DFT results

With r²SCAN+rVV10, we obtain for SnS$_2$O$_8$ (space group C2/m, no. 12) (at a pressure of 1 GPa) a calculated direct band gap of 3.658 eV.